Calculated properties

crystal  symmetry  system  method  surface energy σ [J m⁻²]
(110)-oriented AuPd$_2$Ca$_3$ surface  P4/mmm  9.9 Å film  r2SCAN  0.73